{"compound": "InN(0001)-2x2 (N adatoms, otherwise H-covered)", "system": "reaction Cl* → Cl(g) (desorption of a radical) at a surface In atom, lateral cell area of 1.30 nm²", "method": "RPBE//r2SCAN+rVV10", "remark": "not checked against measurements", "desorption energy [eV]": 3.49}
{"compound": "otherwise bare InAs(110)", "system": "reaction Ga(CH3)2* → GaCH3* + CH3(g) (desorption of a radical) at a surface As atom, lateral cell area of 1.57 nm²", "method": "rev-vdW-DF2//r2SCAN+rVV10", "remark": "not checked against measurements; includes a rearrangement of the surface", "desorption energy [eV]": 2.78}